Cs4Rb2O in I4/mmm; r2SCAN; ΔE_f: -0.48 eV/atom
AlReSc₂ in Fm3̄m; r2SCAN; net magnetization: 0.00 μB/atom
Ga₃Cu₆Co in P4/mmm; r2SCAN; ratio of the second-largest to the largest principal plasma energy: 1; solar absorption efficiency of a flat surface: 29 %; visible light transmittance of a film 10 nm thick: 41 %; plasmonic figure of merit −ε′/ε″ at 555 nm: 0.73; reflectance (555 nm): 60 %; difference in %R between polarizations (λ = 555 nm): 6 points
W₂VNaS₆ in P6₃/mcm, temperature: 300; r²SCAN+rVV10; r2SCAN-BTE phonon thermal conductivity at 300 K, maximised over all directions: 14.79 W/m-K; κ_L (avg., isotopically pure, 300 K, r2SCAN-BTE): 10.25 W/m-K; four-phonon scattering fraction for heat-carrying modes at 300 K from the Boltzmann transport equation with r2SCAN: 8.6 %; cutoff MFP giving half of the total lattice thermal conductivity at 300 K by the BTE with the r2SCAN meta-GGA: 65.1 nm; a-axis lattice thermal conductivity at 300 K (r2SCAN, phonon BTE): 14.79 W/m-K; lattice thermal conductivity along the b axis at 300 K (BTE, r2SCAN): 14.79 W/m-K
PbBiMnO4 in P-421c; r²SCAN+U; density: 7.86 g/cm3; energy relative to competing phases: 56 meV/atom
Ba4Zr3TiO12 in I4mm; r²SCANh, of the electrons alone, at long wavelengths; double refraction: 0.010; refractive index n: 2.125
Al₄Cu in Cmmm; r2SCAN; root-mean-square Fermi speed ⟨v_F²⟩^(1/2): 11.02 10⁵ m/s; plasma energy along the a direction: 8.59 eV; ω_p,b: 8.79 eV; unscreened plasma frequency along c: 7.59 eV
NaGe₃O in R3̄m; r²SCAN+rVV10; density: 4.51 g/cm3; energy relative to competing phases: 73 meV/atom; cohesive energy: 4.02 eV/atom